DFT results

At the r2SCAN+rVV10 level, the band of the bend of OH bonded to Si (the lower in wavenumber of 2 such; 2 modes per cell) at the reacting site before the step Al-O-H* + HfCl4 → Al-O-HfCl3* + HCl (earlier: AlMe3 monomer binds at O-H and loses Me as CH4, then H2O replaces the grafted group's Me with OH, releasing CH4 (twice)) on α-cristobalite SiO₂(101) with a single-silanol density of 4.9 nm⁻² (1.6 nm² cell) (remark: not checked against measurements; less sure, as it couples to atoms that were held) shows a surface-normal component of the infrared intensity per cell of 51 km/mol.